Calculated properties

We ran rev-vdW-DF2 on ligand dissociation (Ti(CH3CH(CH2)CH3)(CH3)Cl2* → Ti(CH3)Cl2* + CH3CH(CH2)CH3*) on the Al termination of γ-TiAl(110) (remark: the saddle has no imaginary mode on a rigid slab) and found that its length of the breaking Ti-C bond in the transition state is 3.82 Å, its net atomic Bader charges summed over the adsorbate in the transition state is -1.96 e and its ΔZPE‡ (forward) is -0.07 eV.

We ran rev-vdW-DF2 on the reaction Ti(CH3)2Cp2* → Ti(CH3)Cp2* + CH3* on Al-terminated Al3Ti(110) (remark: it probably has a faster way to split; an earlier saddle may be higher) and found that its length of the breaking Ti-C bond in the transition state is 3.38 Å, its imaginary frequency of the transition state (magnitude, rigid slab) is 82 cm⁻¹, its net atomic Bader charges summed over the adsorbate in the transition state is -0.86 e and its ΔZPE‡ (forward) is -0.07 eV.

We ran rev-vdW-DF2 on the reaction Ti(NH3)(Cp)* → Ti(NH3)* + (Cp)* on N/Ti-terminated TiN(100) and found that its length of the breaking Ti-C bond in the transition state is 3.70 Å, its imaginary frequency of the transition state (magnitude, rigid slab) is 82 cm⁻¹, its net atomic Bader charges summed over the adsorbate in the transition state is -0.03 e and its ΔZPE‡ (forward) is -0.05 eV.

We ran rev-vdW-DF2 on the reaction Ti(CH3NCH2)(N(CH3)2)2(Cp)* → Ti(N(CH3)2)2(Cp)* + CH3NCH2* on Si-terminated C54-TiSi2(111) and found that its length of the breaking Ti-C bond in the transition state is 2.46 Å, its imaginary frequency of the transition state (magnitude, rigid slab) is 451 cm⁻¹, its net atomic Bader charges summed over the adsorbate in the transition state is -1.05 e and its ΔZPE‡ (forward) is -0.08 eV.